Computed values

Formula  Case  Theory  Remark  Core-level Pt 4f7/2 binding-energy shift (relative to Pt bonded to 8 C in gaseous Pt(MeCp)Me3, after adding the adsorbate-free surface's work function) [eV]
clean NiSi(010) (Pnma setting, b the shortest axis)  Pt atom (in C2H6Pt; bonded to 2 C, and to 2 Si and 2 Ni of the surface) of reacted Pt(MeCp)Me3 (split into C2H6Pt (on Ni and Si), C6H7 (on Ni and Si) and CH3 (on Si)), adsorbed at a surface density of 0.89 × 10¹⁴ per cm²  PBEsol ΔSCF on r2SCAN+rVV10 geometries  not checked against measurements; the thin slab distorts; the surface is metastable, as it has a lower form; other products may be lower; less sure for a transition metal in a compound  -2.00